[GGA-PBEsol] KAcSeTe in R3m, (11-20) surface, 7.0 Å film: conduction band minimum below the vacuum level = 2.60 eV